With r2SCAN, we obtain for an O atom (bonded to 4 In; 3.00 Å from the defect) at interstitial H (charge -1; as a hydroxyl; nearest metals Zn at 2.5 Å, Zn at 2.7 Å, In at 2.8 Å, In at 2.8 Å and In at 2.9 Å) in amorphous In-Zn-O with In:Zn = 5:1 (remark: such values missed their lab check; a learned potential made the glass; it may ionize in a larger cell; metals trap two of the electrons, and in HSE06 such forms are almost never as stable as charge +1; the sign means little, as η is near 1) a NQCC C_Q for ¹⁷O of 1.96 MHz and an EFG asymmetry parameter η of 0.94.
Calculations on a Cd–F defect pair (Cd_{Ga}–F_{N}) in gallium mononitride (charge +1, atom: N with 3 Ga at 1.89 to 1.92 Å and 1 Cd at 2.13 Å, 2.1 Å from the defect) with PBEsol ΔSCF on r²SCAN geometries (remark: such values missed their lab check) yield a N 1s XPS chemical shift relative to the defect-free host of -0.16 eV.
Calculations on the bond-breaking step CH3OH* → CH3O* + hydrogen adatom on ruthenium (10-15) with a preadsorbed CO density of 8.9 nm⁻² (1.35 nm² cell) with rev-vdW-DF2 (remark: the layer rearranges into a higher form than its reference, and a lower one may exist; the search may have missed a lower arrangement of the layer) yield a dTS(O-H), breaking bond of 1.36 Å, an absolute value of the transition-state imaginary frequency, frozen slab of 1299 1/cm, a net Bader charge on the adsorbate in the activated complex of -0.21 e and a ZPE difference between transition state and initial state of -0.24 eV.
With HSE06, we obtain for substitutional Ag on the Si site in zinc-blende SiGe (an ordered alloy, charge -2, spin 1/2, about C1 symmetry, nucleus: Si with 4 Ge at 2.39 to 2.41 Å, 2.39 Å from the atom with the most spin) (remark: the isotropic part lacks core polarization) a ²⁹Si isotropic hyperfine coupling constant of -11.4 MHz and an anisotropic ²⁹Si hyperfine constant b (A∥ = a + 2b) of -3.14 MHz.
With r²SCAN+rVV10, we obtain for the etch step (*Ge)GeF3 + HF(g) + NH3(g) → *GeH + GeF4(g) + NH3(g) (HF breaking the last Ge-Ge back bond, with NH3 as the proton's relay; once the site has reacted with 2 HF) on (2×1) Ge(100) with one hydrogen atom chemisorbed on each atom of the surface dimers (1.28 nm² cell) (remark: may include the relief of strain in an etched pit) a zero-point contribution to ΔE_rxn from separated reactants to separated products of 0.00 eV.
Calculations on the adsorbed product of the step Et* → CH2=CH2* + H* (earlier: Et is adsorbed alone) on adsorbate-free Ir (111) facet (coverage 0.98 per nm²) with r²SCAN on r²SCAN+rVV10 geometries (remark: the product may have lower forms) yield a work function with the adsorbate present of 5.15 eV.
With HSE06 on r²SCAN geometries, we obtain for an O atom (bonded to 1 Ga and 2 Zn; 3.19 Å from the defect) at an O vacancy (charge +2; the missing O was bonded to 2 In and 2 Zn; nearest metals In at 2.4 Å, In at 2.4 Å, Zn at 2.6 Å, Zn at 3.4 Å and Zn at 3.5 Å) in a-InGaZnO (In:Ga:Zn = 2:1:3) (remark: such values missed their lab check; a learned potential made the glass) a NQCC C_Q for ¹⁷O of 2.14 MHz.
With HSE06, we obtain for a Ga vacancy near the interface of SiO2 on GaN(1-100) (3.4 Å into the GaN from interface 2, at a site bonded to 4 N) (remark: one site in one model; this method missed its lab check) an A_iso(14N) of the atom with the highest spin population, q = -1 of 18.9 MHz.
Calculations on an S atom (bonded to H and C, and to Hf of the surface) of intact adsorbed BuSH on fluorinated (-111) surface of monoclinic HfO2 with 18.3 F atoms per nm² (coverage 0.76 per nm²) with r²SCAN ΔSCF on r²SCAN+rVV10 geometries (remark: its lab check passed, but had no case like this; the surface is metastable, as it has a lower form; a bond of the surface opens) yield a S 2p3/2 binding energy (referenced to the vacuum level of the adsorbate-free surface, calibrated to one measured line) of 169.72 eV.
Calculations on Hf on Si's site in Ni3Si [Pm-3m] with optB86b-vdW on r²SCAN geometries (remark: not checked against measurements) yield a solution energy of Hf relative to bulk Hf and bulk Si of 0.31 eV.
Calculations on an O atom (bonded to 4 In; 3.61 Å from the defect) at an O vacancy with one H 4.3 Å away (charge -1; as H on metal; the missing O was bonded to 1 In and 2 Ga; the metals nearest to the vacant site are Ga at 1.6 Å, Ga at 1.7 Å, In at 1.8 Å, Ga at 2.7 Å and Ga at 4.2 Å) in amorphous In-Ga-O with In:Ga = 1:1 with HSE06 on r²SCAN geometries (remark: such values missed their lab check; a learned potential made the glass; metals trap two of the electrons, and in HSE06 such forms are almost never as stable as charge +1) yield a NQCC C_Q for ¹⁷O of -1.05 MHz.
With r2SCAN, we obtain for an O atom (bonded to 3 In and 1 Zn; 2.53 Å from the defect) at an O vacancy holding two H (charge +2; as one H on metal and a hydroxyl; the missing O was bonded to 2 In and 2 Zn; nearest metals In at 1.9 Å, Zn at 2.1 Å, Zn at 2.2 Å, In at 2.6 Å and Zn at 3.7 Å) in a-InGaZnO (In:Ga:Zn = 5:1:3) (remark: such values missed their lab check; a learned potential made the glass) a NQCC C_Q for ¹⁷O of -2.05 MHz and an EFG asymmetry parameter η of 0.14.
Calculations on the vapor-phase conversion of WH3Cl2 and BH3 into WH4Cl and BH2Cl by exchange of ligands with collision-limit rate theory on r²SCAN-D4//ωB97X-D3(BJ) (remark: not checked against measurements; no saddle was found, and the real rate may be far lower; the pair may be trapped as a complex; strong spin-orbit coupling is left out) yield a log10 of an upper bound on the high-pressure-limit rate coefficient in cm³ molecule⁻¹ s⁻¹ at 100 °C of -15.9, a log10 of an upper bound on the high-pressure-limit rate coefficient in cm³ molecule⁻¹ s⁻¹ at 200 °C of -14.3, a log10 of an upper bound on the high-pressure-limit rate coefficient in cm³ molecule⁻¹ s⁻¹ at 300 °C of -13.2 and a log10 of an upper bound on the high-pressure-limit rate coefficient in cm³ molecule⁻¹ s⁻¹ at 400 °C of -12.4.
With optB88-vdW//rev-vdW-DF2, we obtain for SiH3N(CH3)2 adsorbed on Si-terminated Mo3Si(110) precovered with 5.9 I per nm² (1.35 nm² cell) (remark: the same calculation in rev-vdW-DF2 missed its lab check on clean surfaces; it binds differently on the clean surface) a change in adsorption energy relative to the clean surface (positive = weaker binding) of 1.59 eV.
With HSE06 on r²SCAN geometries, we obtain for an O atom (bonded to 1 In and 3 Zn; 3.14 Å from the defect) at an O vacancy holding one H (charge -1; as H on metal; the missing O was bonded to 3 Zn; nearest metals Zn at 1.7 Å, Zn at 1.7 Å, Zn at 2.8 Å, Zn at 3.1 Å and In at 3.1 Å) in amorphous In-Zn-O with In:Zn = 1:2 (remark: such values missed their lab check; a learned potential made the glass; it may ionize in a larger cell; metals trap two of the electrons, and in HSE06 such forms are almost never as stable as charge +1; includes a lasting rearrangement of the glass) a NQCC C_Q for ¹⁷O of 1.90 MHz.
Calculations on the gas-phase dissociative electron attachment e⁻ + SiCl3(hmds) → SiCl2(hmds) + Cl⁻ (hmds: bis(trimethylsilyl)amido) with B2GP-PLYP-D3(BJ)//ωB97X-D3(BJ) (remark: not checked against measurements) yield a 0 K thermochemical limit for the reaction of 1.09 eV.
With HSE06, we obtain for tetragonal (P42/nmc) Hf0.5Zr0.5O2 with Sc on 3.12% of the cation sites and F on 1.56% of the anion sites (stress-free, one quasi-random Zr16Hf15ScO63F cell) (remark: not checked against measurements) a theoretical bandgap (counting any defect levels) of 5.96 eV.
With HSE06 on r²SCAN+rVV10 geometries, we obtain for polar orthorhombic (Pca21) Hf0.5Zr0.5O2 with Mg on 3.12% of the cation sites, compensating vacancies on 1.56% of the O sites and uncompensated vacancies on 1.56% of the O sites (stress-free, one quasi-random Zr16Hf15MgO62 cell, uniform polarization reversal with oxygen crossing the cation planes, through Pbcm) (remark: not checked against measurements) a switching barrier Eb of 170.1 meV per formula unit.
With PBEsol at r²SCAN's lattice, we obtain for a Hf–O defect pair (Hf_{Y}–O_{i}) in C-type yttrium(III) oxide (charge +1, C1 symmetry, local vibrational mode: the only one, mainly a stretch of O-O) (remark: its lab check passed, but had no case like this) a harmonic frequency ω of 906 1/cm.
Calculations on an O atom (bonded to 1 In and 3 Zn at 2.00 to 2.08 Å) in amorphous In-Zn-O with In:Zn = 1:3 (defect-free, quenched sample 7) with HSE06 on r²SCAN geometries (remark: such values missed their lab check; a learned potential made the glass; the sign means little, as η is near 1) yield a NQCC C_Q for ¹⁷O of -1.94 MHz.
With harmonic transition-state theory on RPBE//rev-vdW-DF2, we obtain for the reaction Co(tmeda)Cl2* → CoCl2* + tmeda* on Co/Si-terminated CoSi(100) precovered with 5.1 CH3 per nm² (1.56 nm² cell, tmeda: tetramethylethylenediamine) (remark: no saddle was found on the path; may be too fast, as any rise to the separated fragments isn't counted) a log₁₀ of the reaction probability per gas-surface collision at 300 °C, without blocking by the layer of -11.1.
Calculations on the reaction H(g) → H(surface) on H/β-Si3N4(0001) (reconstructed, no other adsorbates, H coverage 5.3 nm⁻²) (1.50 nm² cell) with HSE06//r²SCAN+rVV10 (remark: not checked against measurements; a rebuilt layer, which a real surface needn't reach; its edge-sharing tetrahedra may be unusually reactive) yield an average reaction energy from zero to this coverage of -3.61 eV.
Calculations on SiBrCl2(ads) → SiBrCl(ads) + Cl(ads) on tetragonal MoSi2(110) (Mo/Si termination) with rev-vdW-DF2 (remark: not checked against measurements) yield a reaction energy with each species adsorbed separately of -0.09 eV.
Calculations on the band of the torsion of OH2 bonded to La (mixed with the rock of OH2 bonded to La; one mode per cell) at the reacting site after the step La-O-H* + Hf(NMe2)4 → La-O-Hf(NMe2)3* + HNMe2 (earlier: LaCp3 binds at O-H and loses Cp as CpH, then H2O replaces the grafted group's Cp with OH, releasing CpH (twice)) on alpha-cristobalite SiO2 (101) surface carrying 4.9 × 10¹⁴ single silanols/cm² (1.6 nm² cell) with r²SCAN+rVV10 (remark: not checked against measurements; other bonds also changed, which the equation doesn't show; the product may have lower forms) yield an absolute IR intensity A per cell (E-field perpendicular to the surface) of 53 km/mol.